## Cs2MgPbTe4 in I-42m, tetragonal
DFT-LDA results
remark: doubtful: the gap is so narrow that the bands may be inverted
hole conductivity effective mass (directional harmonic mean): 0.442 m₀